Calculations on a neutral Al-on-Ir antisite in Ti<sub>2</sub>IrNiCu<sub>2</sub>Al<sub>2</sub> (P-4m2, no. 115) (32-atom supercell, referenced to the pure elements) with PBEsol yield a defect formation energy of 1.7 eV.
Calculations on a neutral vacancy on the Au sublattice in FeRh<sub>4</sub>AuGa<sub>2</sub> (P4/mmm, no. 123) (32-atom supercell, referenced to the pure elements) with optB88-vdW (remark: doubtful: it includes the strain energy of another functional's geometry) yield a defect formation energy of 0.6 eV.